At the LDA level, tin titanium selenide (SnTi2Se6) (space group C2/m, No. 12) shows a formation energy of -0.87 eV/atom.